Computed values

CaAgSb (Pnma), +0.5% biaxial strain in the (001) plane by HSE06 -> computed band gap 0.48 eV
AlCo$_7$ (Fm$\bar{3}$m, cubic), under biaxial strain of +2.25% in the (001) plane by AM05 -> computed band gap 0.00 eV
BiInPd$_2$Zr$_2$ (I$\bar{4}$2d, tetragonal) by SCAN -> computed band gap 0.59 eV
As$_2$S$_2$Te (I4/mmm, tetragonal) by PBEsol+D3 -> computed band gap 0.00 eV
MoLi$_2$Cu$_2$O$_4$ (C2/m, monoclinic) by PBEsol+DMFT -> computed band gap 0.00 eV
Zn$_3$MnTe$_2$Se$_2$ (Cmm2, orthorhombic), keeping the MnNi$_3$Te$_2$Se$_2$ lattice by PBEsol+DMFT -> computed band gap 1.59 eV
Mn$_3$CrHf$_2$ (R$\bar{3}$m, rhombohedral) by PBEsol -> computed band gap 0.00 eV
Nb$_2$Ag$_2$SeS$_5$ (Cm, monoclinic), under 3 GPa pressure by PBEsol -> computed band gap 0.00 eV